Q: What does rev-vdW-DF2 give for a sheet of WO$_2$?
A: The E$_{vac}$ − E$_{VBM}$ is 6.7 eV.

Q: What does HSE06@PBE give for a sheet of ZrSSe (bilayer, 0° twist, S atop Se) (remark: doubtful)?
A: The E$_{vac}$ − E$_{VBM}$ is 6.3 eV.

Task: estimate the PBE+D3(BJ) result for a sheet of CdBr2 (two layers, parallel, Br over Cd).
Answer: E$_{vac}$ − E$_{VBM}$ 7.2 eV

Q: What does rev-vdW-DF2 give for a sheet of Bi$_2$PbTe$_4$ (two stacked monolayers, same orientation, tellurium above deeper-lying tellurium)?
A: The E$_{vac}$ − E$_{VBM}$ is 5.2 eV.

Task: estimate the PBE+D3(BJ) result for a sheet of ordered In$_{0.5}$Ga$_{0.5}$Te (2L, θ = 180°, Te atop Te) (remark: doubtful).
Answer: E$_{vac}$ − E$_{VBM}$ 5.2 eV

Task: estimate the HSE06+D3(BJ) result for a sheet of SnS$_2$ (bilayer, 0° twist, S atop Sn).
Answer: E$_{vac}$ − E$_{VBM}$ 7.3 eV

Q: What does PBE+D3(BJ) give for a sheet of ordered GaSe$_{0.5}$S$_{0.5}$ (bilayer, 180° twist, S on top of Ga) (remark: doubtful)?
A: The E$_{vac}$ − E$_{VBM}$ is 5.5 eV.

Task: estimate the vdW-DF-cx result for a sheet of Bi2SeTe2 (two layers, turned 180°, Te over Se) (remark: doubtful).
Answer: E$_{vac}$ − E$_{VBM}$ 5.1 eV

Task: estimate the LDA result for a sheet of BiSbSe$_2$Te (2L, θ = 180°, Se atop Se) (remark: doubtful).
Answer: E$_{vac}$ − E$_{VBM}$ 5.6 eV

Task: estimate the LDA result for a sheet of MoTe$_2$ (bilayer, 180° twist, Te on top of Mo).
Answer: E$_{vac}$ − E$_{VBM}$ 4.9 eV

Task: estimate the PBE+D3(BJ) result for a sheet of InGaS2 (two layers, turned 180°, S over a hollow) (remark: doubtful).
Answer: E$_{vac}$ − E$_{VBM}$ 5.7 eV

Q: What does LDA give for a sheet of PtSe$_2$ (2L, parallel orientation, Se eclipsing Se)?
A: The E$_{vac}$ − E$_{VBM}$ is 5.6 eV.

Task: estimate the rev-vdW-DF2 result for a sheet of PbBr$_2$ (bilayer, 0° twist, Br atop Pb).
Answer: E$_{vac}$ − E$_{VBM}$ 7.1 eV

Q: What does r2SCAN give for a sheet of Sb2Te3 (two layers, parallel, Te over Sb)?
A: The E$_{vac}$ − E$_{VBM}$ is 4.7 eV.

Task: estimate the PBE+D3(BJ) result for a sheet of MoSe$_2$ (bilayer, 180° twist, Se on top of Mo).
Answer: E$_{vac}$ − E$_{VBM}$ 5.0 eV

Q: What does PBE+D3 give for a sheet of GaTe (two layers, turned 180°, Te over Te)?
A: The E$_{vac}$ − E$_{VBM}$ is 5.1 eV.

Task: estimate the rev-vdW-DF2 result for a sheet of Bi$_2$S$_3$ (bilayer, 180° twist, S on top of Bi).
Answer: E$_{vac}$ − E$_{VBM}$ 6.3 eV

Task: estimate the HSE06 result for a sheet of BSb.
Answer: E$_{vac}$ − E$_{VBM}$ 4.7 eV

Q: What does PBE give for a sheet of GeC (2L, parallel orientation, C eclipsing C)?
A: The E$_{vac}$ − E$_{VBM}$ is 4.7 eV.

Q: What does LDA give for a sheet of BiScSe$_2$Te (remark: doubtful)?
A: The E$_{vac}$ − E$_{VBM}$ is 5.0 eV.

Q: What does HSE06+D3(BJ) give for a sheet of InGaSSe (remark: doubtful)?
A: The E$_{vac}$ − E$_{VBM}$ is 6.8 eV.

Q: What does PBE give for a sheet of ZrSeTe (two layers, turned 180°, Te over Zr) (remark: doubtful: the smearing may have much effect on the result)?
A: The E$_{vac}$ − E$_{VBM}$ is 5.3 eV.

Task: estimate the PBE result for a sheet of InScSTe2 (two layers, turned 180°, S over a deeper Te) (remark: doubtful).
Answer: E$_{vac}$ − E$_{VBM}$ 4.9 eV

Task: estimate the PBE+SOC result for a sheet of MoSeTe (two layers, parallel, Te over Mo) (remark: doubtful).
Answer: E$_{vac}$ − E$_{VBM}$ 5.4 eV